compound; system; method; remark; result
zinc-blende aluminum arsenide; V_As, defect charge +3, concentration 1e20 cm⁻³, carrier-phonon scattering not included; PBEsol (partly with r²SCAN force constants) + T-matrix and Boltzmann transport; "the same calculation in r2SCAN missed its lab check on dopants that give free carriers; the defect's scattering is probably a little low; a lower structure may have been missed; this charge state may not be the stable one"; "mean defect-induced phonon scattering rate at 0.5 THz 0.24 ns⁻¹; mean defect-induced phonon scattering rate at 1 THz 4.5 ns⁻¹; mean defect-induced phonon scattering rate at 1.5 THz 32 ns⁻¹; mean defect-induced phonon scattering rate at 2 THz 170 ns⁻¹; mean defect-induced phonon scattering rate at 3 THz 140 ns⁻¹; mean defect-induced phonon scattering rate at 4 THz 130 ns⁻¹"
gas-phase ion-pair formation e⁻ + TiCpBr2 → TiBr2⁺ + Cp⁻ + e⁻; -; PBE0-D3(BJ)//ωB97X-D3(BJ); not checked against measurements; thermochemical reaction threshold ΔE(0 K) 10.22 eV
Ti(C6H6)2* → Ti(C6H6)* + C6H6* on the Si-terminated TiSi(210) surface (b < c < a); -; rev-vdW-DF2; DFT didn't follow the whole path; "length of the breaking Ti-C bond in the transition state 2.35 angstrom; imaginary frequency of the transition state (magnitude, rigid slab) 127 cm^-1; q_Bader(ads) at the TS 0.22 e; zero-point energy correction to the forward activation energy -0.03 eV"
reaction Co(tmeda)Cl* → Co(tmeda)* + Cl* on Si-terminated CoSi2(111); tmeda: tetramethylethylenediamine; RPBE//rev-vdW-DF2; this method puts whole depositions too far uphill; reaction energy with each species adsorbed separately -0.45 eV